DFT results

CdAc2O4 [I4/mmm, #139] was studied in DFT-HSE06, where its calculated smallest direct gap equals 4.085 eV.

Within DFT-HSE06, NaBaSF [P4/nmm, #129] (+1.2% uniaxial strain along [001]) is found to have a calculated smallest direct gap of 4.308 eV.